Calculated properties

Within r2SCAN, NbVAl2 (I4/mmm) is found to have a real dielectric function ε1(633 nm) of -4.0 and an ε2 at 633 nm of 17. Cs2LiVCl6 (P-3m1) was studied in r2SCAN+U+rVV10, where its volume per atom equals 26.4 Å³ per atom. PtSnTe (Pca21) was studied in r2SCAN shifted to the HSE06 gap, where its calculated energy difference ΔE (absorption onset minus band gap) equals 0.38 eV, its energy at which direct absorption first reaches 10 per micrometre equals 1.12 eV, its direct-transition absorption coefficient α(589 nm) equals 50 per μm and its ideal PCE at 0.5 μm absorber thickness (direct transitions only) equals 0.7 %. Within r2SCAN+rVV10, Bi4Te2O9Br2 (P4mm) is found to have an E above hull of 31 meV atom⁻¹, an E_coh per atom of 3.84 eV atom⁻¹, a density of 8.21 g cm⁻³ and an energy of formation including the spin-orbit interaction of -1.138 eV atom⁻¹. Within r2SCAN, CaY2AlN (P4/mmm) is found to have a worst-axis ρ0λ of 293 ×10⁻¹⁶ Ω m². Within r2SCAN, LaPd2Ag3 (P6/mmm) is found to have a volume per atom of 19.9 Å³ per atom. MgAg2Ga (P4/mmm) was studied in r2SCAN, where its perceptual lightness L* equals 86, its redness (a*) equals 1, its CIELAB b* equals -1 and its C*ab equals 2. Zr3C2P (P63/mmc) was studied in r2SCAN, where its interband part of Im ε(ω) at a photon energy of 0.5 eV equals 9.4, its interband part of Im ε(ω) at a photon energy of 0.75 eV equals 6.5, its interband part of Im ε(ω) at a photon energy of 1 eV equals 8.0, its interband part of Im ε(ω) at a photon energy of 1.25 eV equals 12, its interband part of Im ε(ω) at a photon energy of 1.5 eV equals 18 and its interband part of Im ε(ω) at a photon energy of 2 eV equals 24. KNaCeSe3 (P21/m) was studied in r2SCAN + SOC, where its VB spin splitting equals 0.00 meV, its α (VB spin splitting) equals 0.00 eV Å, its magnitude of the conduction-band spin splitting equals 0.00 meV and its conduction band spin splitting parameter αc equals 0.00 eV Å. Within r2SCAN, LaSc4Au5 (P4/mmm) is found to have an incompressibility of 106 GPa. Within r2SCAN, Y3Au2Al3 (P-62m) is found to have a DOS(EF) of 0.56 per eV per atom. C13H22O5 (P-1) was studied in r2SCAN+rVV10, where its number of 2p electrons per carbon atom in filled states equals 2.8, its occupied C 2p band center relative to the valence band maximum equals -4.64 eV, its number of 1s electrons per hydrogen atom in filled states equals 0.7, its occupied H 1s band center relative to the valence band maximum equals -4.70 eV, its number of 2p electrons per oxygen atom in filled states equals 4.5 and its occupied O 2p band center relative to the valence band maximum equals -3.49 eV. Mg3Cr2O8 (C2221) was studied in r2SCAN+U, where its number of 3d electrons per chromium atom in filled states equals 3.9, its occupied Cr 3d band center relative to the valence band maximum equals -4.80 eV, its number of 2p electrons per oxygen atom in filled states equals 5.0 and its occupied O 2p band center relative to the valence band maximum equals -4.01 eV. Ca(OH)Cl (P3m1) was studied in r2SCAN+rVV10, where its effective mass of electrons equals 0.44 m₀. Within r2SCAN, Pd15ZnBi4 (P4/mmm) is found to have a number of 4d electrons per palladium atom in filled states of 9.4, an EF-referenced center of mass of the occupied Pd 4d partial DOS of -2.88 eV, a number of 3d electrons per zinc atom in filled states of 10, an EF-referenced center of mass of the occupied Zn 3d partial DOS of -7.09 eV, a number of 6s electrons per bismuth atom in filled states of 1.7 and an EF-referenced center of mass of the occupied Bi 6s partial DOS of -11.52 eV. SiCl2 (Pnma) was studied in r2SCAN+rVV10, where its avg. Bader charge (Si) equals 1.51 e and its avg. Bader charge (Cl) equals -0.75 e. SrLaGe3 (Cmcm) was studied in r2SCAN, where its density equals 5.69 g cm⁻³. WO3 (Pbcm) was studied in r2SCAN shifted to the HSE06 gap, where its static index of refraction (electronic only) equals 2.24, its high-frequency relative permittivity equals 5.03, its 589 nm refractive index equals 2.35, its double refraction at long wavelengths equals 0.113, its optical birefringence at 589 nm equals 0.162 and its energy at which direct absorption first reaches 1 per micrometre equals 3.63 eV. Experimentally, WO3 (P21/c) has a refractive index of 2.3, an electronic permittivity of 5 (300 K) and a size of the birefringence of 0.42 (single crystal, 298 K, maximum birefringence, modified Chaulnes method). Within r2SCAN+rVV10, BaRhAuSb2 (P4/nmm) is found to have a DOS(EF) of 0.41 per eV per atom. Within r2SCAN, HfNb3C4 (Pm-3m) is found to have a reflectance at 450 nm of 35 %, a reflectance at 550 nm of 36 %, a reflectance at 633 nm of 43 % and a reflectance at 650 nm of 45 %. RhCuGa2 (I-4m2) was studied in r2SCAN, where its G-modulus equals 55.6 GPa, its Young modulus equals 150 GPa, its Poisson's ratio ν equals 0.35, its density equals 9.45 g cm⁻³, its B equals 164 GPa and its AU equals 2.8. Within r2SCAN+rVV10, Sn5O6 (P21/c) is found to have a slope of Eg versus pressure of -214 meV/GPa, a calculated slope of Eg versus the natural logarithm of volume of 5.95 eV, a calculated logarithmic volume derivative of the minimum direct bandgap of 4.44 eV and a B of 27.7 GPa. GaCr(BO3)2 (R-3) was studied in HSE06, where its magnitude of the largest Cr magnetic moment within atomic spheres equals 2.50 Bohr magnetons. Within r2SCAN, MgIr2Zn6 (R-3m) is found to have a smallest zinc–zinc separation d_min of 2.41 Å and a minimum Mg–Ir interatomic distance of 2.62 Å. Within r2SCAN, LaPd5P (P4/mmm) is found to have a plasma energy ħω_p of 3.35 eV, an rms band velocity at the Fermi level of 4.39 ×10⁵ m/s, a resistivity–mean free path product (ρλ) of 21.3 ×10⁻¹⁶ Ω m², a minimum plasma frequency of 3.31 eV, a largest principal plasma frequency of 3.38 eV and a ρ0λ along the best axis of 19.9 ×10⁻¹⁶ Ω m². Hf8CN4 (R-3m) was studied in r2SCAN, where its plasma energy ħω_p equals 3.44 eV, its rms band velocity at the Fermi level equals 3.77 ×10⁵ m/s, its resistivity–mean free path product (ρλ) equals 16.5 ×10⁻¹⁶ Ω m², its minimum plasma frequency equals 3.18 eV, its largest principal plasma frequency equals 3.57 eV and its ρ0λ along the best axis equals 16.0 ×10⁻¹⁶ Ω m². Within r2SCAN, La2MgPd (P4/mmm) is found to have an optical absorption per unit volume of a small spherical particle in water between 400 and 700 nm of 21 μm²/μm³ and an optical absorption per unit volume of a small spherical particle in water between 700 and 1350 nm of 6.8 μm²/μm³. Within r2SCAN+U shifted to the HSE06 gap, Zn2NiWO6 (P21/c) is found to have a refractive index (589 nm, 56° from c) of 2.31, a RI at 589 nm (along b) of 2.43 and a 589 nm refractive index along an indicatrix axis inclined at 22° to a of 2.46. Within r2SCAN, Ho3Ag3Ga8 (Immm) is found to have a DOS(EF) of 0.20 per eV per atom. C8H10N2OS (P-1) was studied in r2SCAN+rVV10, where its G-modulus equals 5.9 GPa, its Young modulus equals 15.6 GPa, its Poisson's ratio ν equals 0.33, its density equals 1.44 g cm⁻³, its B equals 13.0 GPa and its AU equals 4.8. La6SbTe5 (C2/m) was studied in r2SCAN+rVV10, where its DOS(EF) equals 0.61 per eV per atom. YMnGa2 (Cmcm) was studied in r2SCAN, where its smallest gallium–gallium separation d_min equals 2.51 Å, its minimum Mn–Ga interatomic distance equals 2.66 Å and its minimum Y–Ga interatomic distance equals 2.99 Å.